DFT results

B2HfO6Tl2 (space group No. 166) by r2SCAN+rVV10 => ab-plane effective electron mass 1.2 m_0, m_e* along c 0.95 m_0
K2TlGaI4 (space group P2/m) by r2SCAN+rVV10 => electron effective mass along the b axis 0.34 m_0, m_e* along c 0.36 m_0, effective mass of electrons normal to the (100) plane 1.6 m_0
Ba2Cu3F10 (space group C2/m) by DFT-r2SCAN => electron effective mass along the b axis 18 m_0
ClCsF2Tl2 (space group No. 11) by r2SCAN+rVV10 => electron effective mass along the b axis 0.60 m_0, electron effective mass along [10−1] 0.96 m_0, electron effective mass at 4° from [101] 2.2 m_0
SSe2SiTl2 (space group No. 12) by r2SCAN+rVV10 => m_e* at 2° from c 0.45 m_0, m_n* at 2° to the bc-plane normal 0.64 m_0, electron effective mass along the b axis 0.96 m_0
CrP2RbS2Se5 (space group No. 5) by r2SCAN+rVV10 => electron effective mass along the b axis 2.4 m_0, m_n* at 13° to the bc-plane normal 23 m_0, m_e* at 13° from c 33 m_0
C12H12N4O2S (space group No. 2) by r2SCAN+rVV10 => electron effective mass at 10° from [111] 1.7 m_0, electron effective mass at 14° from [10−1] 4.5 m_0, electron effective mass at 28° from [1−10] 12 m_0
BaBr8CeK2 (space group No. 47) by r2SCAN+rVV10 => conduction-band effective mass along a 6.1 m_0
Ba3IrO6 (space group No. 12) by DFT-r2SCAN => electron effective mass along the b axis 0.94 m_0, m_e* along c 1.5 m_0, effective mass of electrons normal to the (100) plane 24 m_0
In6MgO12W (space group No. 2) by r2SCAN+U => electron effective mass at 15° from [110] 0.29 m_0, effective electron mass m*_e (⊥ to that direction) 0.27 m_0
Cs2HgSeBr6 (space group I4/mmm) by r2SCAN+rVV10 => ab-plane effective electron mass 0.91 m_0, m_e* along c 0.17 m_0
IO3RbU (space group No. 11) by r2SCAN+rVV10 => electron effective mass along the b axis 7.2 m_0
SrTcN3 (space group C2/c) by DFT-r2SCAN => m_e* at 3° from c 1.9 m_0, electron effective mass along the b axis 3.8 m_0, m_n* at 3° to the bc-plane normal 8.9 m_0
Ba2GaAlTe5 (space group Cmc21) by r2SCAN+rVV10 => conduction-band effective mass along a 0.14 m_0, m_e* along c 0.57 m_0, electron effective mass along the b axis 3.0 m_0
rhombohedral CsGeCl3 (space group R3m) by r2SCAN+rVV10 => ab-plane effective electron mass 0.55 m_0, m_e* along c 0.55 m_0
GeN2Sr (space group No. 14) by DFT-r2SCAN => electron effective mass at 8° from c* 0.30 m_0, effective mass of electrons at an angle of 8° to the crystallographic a axis 0.33 m_0, electron effective mass along the b axis 0.36 m_0
Rb4La3PuO8 (space group R-3m) by DFT-r2SCAN => ab-plane effective electron mass 0.98 m_0, m_e* along c 0.93 m_0
CeRbSTe (space group No. 160) by r2SCAN+rVV10 => ab-plane effective electron mass 16 m_0
CaYAuTe3 (space group P21/m) by r2SCAN+rVV10 => effective mass of electrons at an angle of 6° to the crystallographic a axis 0.20 m_0, electron effective mass along the b axis 0.30 m_0, electron effective mass at 6° from c* 2.9 m_0
Au7IP10 (space group No. 189) by DFT-r2SCAN => ab-plane effective electron mass 0.25 m_0, m_e* along c 0.17 m_0
Hf2N2O (space group No. 139) by DFT-r2SCAN => ab-plane effective electron mass 0.25 m_0, m_e* along c 50 m_0
Br6NbTl2 (space group No. 14) by r2SCAN+rVV10 => electron effective mass along the b axis 1.1 m_0, effective mass of electrons at an angle of 12° to the crystallographic a axis 1.3 m_0, electron effective mass at 12° from c* 5.4 m_0
BaCl8Ga2 (space group No. 13) by r2SCAN+rVV10 => m_e* at 2° from c 0.46 m_0, electron effective mass along the b axis 0.65 m_0, m_n* at 2° to the bc-plane normal 1.2 m_0
CsS8Y5 (space group No. 12) by r2SCAN+rVV10 => electron effective mass along the b axis 0.31 m_0, electron effective mass at 29° from c* 1.6 m_0, electron effective mass at 7° from [10−1] 2.6 m_0